Compound & Symmetry & Functional & Volume [Å^3/atom] \\
\hline
thallium scandium uranium selenide Tl$_{3}$ScU$_{2}$Se$_{6}$ & C2/m, no. 12 & r2SCAN+rVV10 & 29 \\
LaRu2GaC & Cmcm & r2SCAN meta-GGA & 17 \\